{"compound": "InGaZnO4 with an amorphous structure", "system": "O atom (neighbours Ga at 1.91 Å (which has 3 O), Zn at 2.02 Å (4 O), Zn at 2.07 Å (4 O), Zn at 2.08 Å (4 O); 2.74 Å from the defect) at an O vacancy (charge 0; the missing O was bonded to 2 Ga and 1 Zn; nearest metals Ga at 1.4 Å, Ga at 1.5 Å, Zn at 2.8 Å, In at 2.9 Å and In at 3.4 Å)", "method": "HSE06 on r²SCAN geometries", "remark": "such values missed their lab check; a learned potential made the glass; includes a lasting rearrangement of the glass", "quadrupole coupling C_Q of ¹⁷O [MHz]": -3.17, "field-gradient asymmetry η": 0.75}